Crystal & Symmetry & Case & Method & Remark & Result \\
\hline
dissociation of Mo(N(CH3)2)4* into Mo(CH3NCH2)(N(CH3)2)3* and H* on Mo(321) with 5.4 preadsorbed Si atoms per nm² & - & surface cell area 1.67 nm² & harmonic transition-state theory on rev-vdW-DF2 & this method missed its lab check on clean surfaces' barriers; may be too fast, as any rise to the separated fragments isn't counted & log10 of the rate constant of the forward reaction in s⁻¹ at 200 °C 8.1; log10 of the rate constant of the forward reaction in s⁻¹ at 300 °C 9.0; log10 of the rate constant of the forward reaction in s⁻¹ at 400 °C 9.7; log10 of the reactive sticking coefficient at 300 °C 0.0 \\
a-In-Si-Zn-O (In:Si:Zn = 3:1:2) containing an H_i defect & - & q = -1, O–H group with O–Zn = 2.04 Å, O–In = 2.17, 2.20 Å, H···O = 1.58 Å to the next O & DFT-r2SCAN & a learned potential made the glass; this method's wavenumbers just missed their lab check & O-H stretching mode frequency (harmonic) 2797 cm⁻¹; d(O–H) 1.010 Å; q_Bader(H) 0.62 e \\
SiH2Cl2 adsorbed on Si-terminated Mo3Si(110) precovered with 3.7 N(CH3)2 per nm² & - & 1.35 nm² cell & rev-vdW-DF2 & the layer rearranges into a higher form than its reference, and a lower one may exist; the search may have missed a lower arrangement of the layer & shortest adsorbate-to-substrate Si–Mo bond distance 2.56 Å; nearest-neighbor distance from adsorbate Si to surface Si 2.72 Å; shortest adsorbate-to-substrate H–Mo bond distance 1.82 Å; d_Cl–Si of the adsorbed species 2.13 Å; maximum Si-H bond length within the adsorbate 1.71 Å \\
a-SiO2 (4.1 OH/nm²) & - & band of the twist of CH2 bonded to two C (mixed with the rock of CH3 bonded to C; bend of CH bonded to two C and Ru; one mode per cell) at the reacting site before the step O-H* + O-Ru(EtCp)* → (O)2Ru* + EtCpH (earlier: Ru(EtCp)(dmpd) binds at O-H and loses dmpd as Hdmpd; dmpd = 2,4-dimethylpentadienyl), cell area 1.5 nm² & r2SCAN+rVV10 & not checked against measurements; one small patch, and a learned potential made the glass & per-cell infrared absorption intensity for light polarized normal to the surface 0.1 km/mol \\
interstitial H in amorphous In-Ga-Zn oxide (In:Ga:Zn = 2:2:1) & - & 168-atom sample no. 3 & HSE06 (relaxed in HSE06) + transition-state theory with r2SCAN prefactors & a learned potential made the glass; the activation energy is too high, to judge by measurements & log10 of the effective defect diffusivity in cm²/s at 100 °C, Fermi level at the conduction band minimum, including trapping at charge -1 -18.3; log10 of the effective defect diffusivity in cm²/s at 200 °C, Fermi level at the conduction band minimum, including trapping at charge -1 -14.8 \\
Ti-site Ta at the (113) twin boundary in the C54 phase of TiSi2 & - & Ti-site substitution at a distance of 3.5 Å from the boundary plane, 0.72 nm² per solute atom, lattice parameters ordered a < b < c & DFT-r2SCAN & not checked against measurements & energy of the segregated solute minus that of the solute on a substitutional site in bulk TiSi2 0.13 eV \\
monoclinic zirconium dioxide & - & substitutional sulfur on the oxygen site, Wyckoff 4e, neighbour shell 3 × Zr + 1 × O, d_avg = 2.21 Å & DFT-r2SCAN & - & displacement of S from the lattice site in charge state +4 1.97 Å \\
alpha-aluminum oxide & - & substitutional lanthanum on the aluminum site paired with a copper interstitial defect, charge 0, spin 1/2, about C1 symmetry, nucleus: O with 3 Al at 1.78 to 1.92 Å and 1 Cu at 1.95 Å, 1.95 Å from the atom with the most spin & DFT-HSE06 & this charge is never the stable one & ¹⁷O principal hyperfine coupling constant (smallest in magnitude) -152 MHz; principal component of A(¹⁷O) with the second-largest magnitude -152 MHz; ¹⁷O A-tensor eigenvalue of largest magnitude -218 MHz; core spin-polarisation contribution to A_iso(¹⁷O) 16.0 MHz \\
2×1-reconstructed Si(001) surface with its top layer of Ge, otherwise clean & - & reaction SnH2* → SnH* + H* (decomposition of an adsorbed fragment; the group's H moves to a surface Ge atom that is bonded to its site) bridging neighbouring atoms of two dimers in one row (Ge and Ge), 2.36 nm² supercell & r2SCAN+rVV10 & the reference surface relaxed to a lower form & newly formed H–Ge bond distance in the final state 1.54 Å \\
near-interface C vacancy, SiO2 on the polar faces of 4H SiC, model no. 3 & - & in 4H-SiC, 3.2 Å from interface 2 on the C face (000-1) facing SiO2, bonded to 4 Si & HISS & one site in one model; a metastable level in HSE06; a nearby site is lower; a lower state of another sort isn't counted; includes a wider rearrangement of the stack; involves a charge that breaks a bond of the interface's own; the same calculation in HSE06 missed its lab check & trap energy ET − EV for the +1/0 transition, with EV of 4H-SiC 1.22 eV \\
luzonite-type Ga3AlAs4 & - & copper interstitial defect, ordered phase of the alloy & DD-RSH-CAM & a lower state may be missing; this method missed its lab check & max. stable charge state q 1 e \\
CH3OH adsorbed on Ru(0001) precovered with 5.9 Cl per nm² & - & 1.02 nm² cell & optB88-vdW//rev-vdW-DF2 & the same calculation in rev-vdW-DF2 missed its lab check on clean surfaces & surface binding energy of the adsorbate, Eb (negative if bound) -1.01 eV; coverage-induced change in adsorption energy from the clean surface (positive if weaker) -0.22 eV \\
non-crystalline Ga-Zn oxide of metal composition Ga:Zn = 5:1 & - & O atom (bonded to 2 Ga and 1 Zn; 3.60 Å from the defect) at an O vacancy (charge +2; the missing O was bonded to 3 Ga; nearest metals Ga at 1.9 Å, Ga at 2.8 Å, Ga at 2.9 Å, Ga at 3.1 Å and Ga at 3.6 Å) & DFT-r2SCAN & not checked against measurements; a learned potential made the glass; includes a lasting rearrangement of the glass; without the cell's charged background, about 0.2 eV higher per unit of positive charge; with the core hole its sign may differ & initial-state O 1s core-level shift (CLS) from the mean O binding energy in the defect-free film -0.24 eV; ΔEB(O 1s, initial state) with respect to the same site in the defect-free cell -0.05 eV \\
ZrSiO4 & I41/amd & La on Zr's site next to interstitial H, charge -1, spin 1/2, about C1 symmetry & DFT-HSE06 & this charge is never the stable one & sum of H atomic spin populations 0.02 electrons; sum of La atomic spin populations 0.00 electrons; sum of O atomic spin populations 0.21 electrons; sum of Si atomic spin populations 0.02 electrons; sum of Zr atomic spin populations 0.75 electrons \\
reaction Hf(HN(CH3)2)(N(CH3)2)2N* → Hf(N(CH3)2)2N* + HN(CH3)2* on Hf/N-terminated HfN(100) & - & - & harmonic transition-state theory on rev-vdW-DF2 & this method missed its lab check on barriers; no saddle, and the path may rise further & log10 of the rate constant of the forward reaction in s⁻¹ at 200 °C 4.3; log10 of the rate constant of the forward reaction in s⁻¹ at 300 °C 6.1; log10 of the rate constant of the forward reaction in s⁻¹ at 400 °C 7.4; 300 °C reverse rate constant per site at unit coverages, log10(k/s⁻¹) 6.8 \\
Si(111), with one H on each top Si atom, after 7.8 exchanges per nm² of H for Br & - & one impact of a neutral 25 eV Ar atom, incident along the normal, aimed at a point 0.1 Å from the highest Si atom, on a line that passes 0.10 Å from Br 2.2 Å above the top and 0.10 Å from Si at the top, slab at 0 K, at the moment of the greatest force on the projectile & RPBE on r2SCAN geometries & not checked against measurements; one trajectory, not a mean & potential energy U, with U = 0 for the slab at rest and the projectile infinitely far away 17.95 eV \\
rutile titania & - & substitutional aluminum on the titanium site paired with substitutional fluorine on the oxygen site, charge -1, spin 1/2, about C1 symmetry, nucleus: Ti with 6 O at 1.98 to 2.04 Å, with the most spin & r2SCAN on HSE06 geometries & - & spin density integrated over the atom's Voronoi cell 0.495 electrons \\
normal spinel magnesium aluminum oxide & - & platinum interstitial defect, under the most favourable growth conditions for the dopant, Δμ_Pt = 0 eV relative to the elemental phase & r2SCAN with HSE06 band edges & a lower state may be missing; an unsure finite-size correction; the guest may have taken a host atom's site; not checked against measurements & charge-state +4 formation energy (EF at the VB maximum) -2.84 eV \\
CF2CCHCCF adsorbed on Al/Cu-terminated θ-CuAl2(101) & - & - & detailed balance with unit sticking on r2SCAN+rVV10//rev-vdW-DF2 & the same calculation in rev-vdW-DF2 missed its lab check on binding energies & desorption rate constant at 200 °C, log10(k/s⁻¹) -23.9; desorption rate constant at 300 °C, log10(k/s⁻¹) -16.2; desorption rate constant at 400 °C, log10(k/s⁻¹) -10.8 \\
an O vacancy with added H and F near the interface of HfO2/SiO2 on Si(001) & - & 0.1 Å into the amorphous SiO2 from interface 1, the upper (001) face of Si against SiO2 & DFT-HSE06 & one site in one model & M_tot (spin) for charge state 0 0.00 μB \\
β-gallium(III) oxide & - & substitutional fluorine on the oxygen site paired with substitutional iron on the gallium site, charge +1, spin 5/2, on the O site with 3 Ga at a mean 1.91 Å and the Ga site with 6 O at a mean 2.00 Å, about C1 symmetry, nucleus: O with 3 Ga at 1.87 to 2.14 Å and 1 Fe at 2.02 Å, 2.02 Å from the atom with the most spin & DFT-HSE06 & - & ¹⁷O principal hyperfine coupling constant (smallest in magnitude) -7.09 MHz; principal component of A(¹⁷O) with the second-largest magnitude -7.71 MHz; ¹⁷O A-tensor eigenvalue of largest magnitude -15.9 MHz; core spin-polarisation contribution to A_iso(¹⁷O) 2.52 MHz \\
polar orthorhombic (Pca21) ZrO2 with Sn on 6.25% of the cation sites & - & (001) film, in-plane biaxial strain 0%, a single quasi-random Zr30Sn2O64 configuration, best (lowest) unconstrained path found for reversing P in 32 f.u. & r2SCAN+rVV10 & - & volume per cation at the transition state 34.03 Å³; calculated energy band gap (at the transition state) 4.56 eV \\
distorted cubic TaN(100) without adsorbates & - & Cl atom (bonded to Ta of the surface; one of 3 alike) of reacted PCl3 (split into P (on N and Ta) and 3 × Cl (on Ta)), 0.65 nm⁻² coverage & RPBE ΔSCF on r2SCAN+rVV10 geometries & its lab check passed, but had no case like this; the thin slab distorts; the surface is metastable, as it has a lower form; the slab is probably too thin, so it may be 0.4 eV off; other products may be lower & Cl 2p3/2 binding energy (referenced to the Fermi level, calibrated to one measured line) 198.21 eV \\
amorphous Ga-Zn oxide (Ga:Zn = 2:1) & - & O atom (bonded to 2 Ga and 1 Zn at 1.81 to 2.45 Å), defect-free, quenched sample 6 & HSE06 on r2SCAN geometries & such values missed their lab check; a learned potential made the glass & ¹⁷O quadrupolar coupling constant C_Q 4.54 MHz \\
aqueous-phase scission of the germanium–oxygen bond in Ge(OH)3-OGe(OH)3 (a molecular model for GeO2) by the OH⁻ ion & - & associative attack at 1 molar etchant, with 6 more water molecules included explicitly & ωB97M-V/SMD//B3LYP-D4 & this method missed its lab check & ΔG‡ component at 25 °C from the electronic energy in vacuum 52.4 kJ mol⁻¹; solvation contribution to the Gibbs free energy of activation (implicit solvent, 25 °C) -16.6 kJ mol⁻¹; ZPE part of the Gibbs barrier (25 °C) -7.7 kJ mol⁻¹; thermal enthalpy term ΔH‡_therm of the Gibbs energy of activation at 25 °C 1.9 kJ mol⁻¹; entropic component of the activation free energy (−TΔS, 25 °C) -6.7 kJ mol⁻¹ \\
bare β-Si3N4(0001) & - & C atom (bonded to 3 H and C; one of 2 alike) of intact adsorbed AlMe2(OiPr), coverage 0.67 per nm² & PBEsol ΔSCF on r2SCAN+rVV10 geometries & its lab check passed, but had no case like this; the surface is metastable, as it has a lower form; at best metastable, as a reacted form is lower & EB(C 1s) (adsorbate-free surface E_vac = 0, calibrated to one experimental line) 291.04 eV \\
amorphous In-Ga oxide (In:Ga = 1:2) & - & O atom (bonded to 1 In and 2 Ga at 1.82 to 2.12 Å), defect-free, quenched sample 3 & DFT-r2SCAN & such values missed their lab check; a learned potential made the glass & ¹⁷O quadrupolar coupling constant C_Q 4.01 MHz; η (EFG) 0.67 \\
cubic AuAl2 (purple gold) & Fm-3m, #225 & substitutional zinc on the gold site, chemical potentials bounded by the elemental phases or spontaneous vacancy formation, competing compounds not considered & PBEsol on r2SCAN geometries & not checked against measurements & solution energy of Zn under Au-rich conditions, relative to bulk Zn 1.48 eV; solution energy of Zn under Al-rich conditions, relative to bulk Zn 0.12 eV \\
Ti(CH3)Cl3/SiH2Cl2 thermal ALD of Ti5Si3 (Ti(CH3)Cl3 dosed first) on Si/Ti-terminated Ti5Si3(0001) & - & doses: 10 Pa for 2 s then 100 Pa for 10 s, with 5 s purges & a mean-field microkinetic model on r2SCAN+rVV10//rev-vdW-DF2 (worse than guessing on published processes) & this model missed its lab check; growth from the precursor alone may be false; the model has no sink for the precursor's carbon, so any that stays limits growth; some by-products' volatility is assumed; saturation is unsure, as dense layers rebuild the surface; no growth of Ti5Si3, with solid TiC favoured; that may be false, as this functional puts deposition too far uphill & net Si GPC at 100 °C 0.00 atoms/nm²; net Ti GPC at 100 °C 0.00 atoms/nm² \\
one Ag atom adsorbed on a monolayer of h-BN & - & - & r2SCAN+rVV10 & - & minimum adatom–B distance at the TS of the lowest-barrier hop 2.75 Å; height above the topmost atom of the clean surface at the saddle point of the lowest-barrier hop 2.72 Å; net atomic charge from Bader analysis at the saddle of the easiest hop 0.01 e; adatom local spin magnetic moment, magnitude, by Hirshfeld analysis at the saddle of the minimum-barrier hop 0.85 μB \\
reaction Rh(C2H4)2(Cp)* + O* → Rh(cyclo[CCHCHCHCH])(C2H4)2* + OH* on Rh(211) precovered with 7.9 O per nm² & - & surface cell area 1.78 nm² & harmonic transition-state theory on r2SCAN+rVV10//rev-vdW-DF2 & the same calculation in rev-vdW-DF2 missed its lab check on clean surfaces' barriers; the layer rearranges into a higher form than its reference, and a lower one may exist; an adsorbate's ring lies on the surface, and has nearly left its metal; an adsorbed state may be short-lived; the slab's lower magnetic state isn't used; may be too fast, as any rise to the separated fragments isn't counted & log10(kf/s⁻¹) at 200 °C, per site at unit coverages 0.3; log10(kf/s⁻¹) at 300 °C, per site at unit coverages 2.5; log10(kf/s⁻¹) at 400 °C, per site at unit coverages 4.1 \\
O_i near the a-Al2O3/a-SiO2 interface & - & 2.0 Å into a-Al2O3 from interface 1, 3 Al neighbours at q = +2, 4 Al neighbours at q = -2, EF = E_VBM(a-Al2O3), vs. O2 molecules & DFT-HSE06 & one site in one model; includes a wider rearrangement of the stack; not converged with the cell's size; an unsure charge correction; not checked against measurements & E_f (q = -2) 3.36 eV \\